Simulation summary

We ran GGA-PBE on LaZrNO2 (Pmma) and found that its volume per atom is 14.6 Å³ per atom.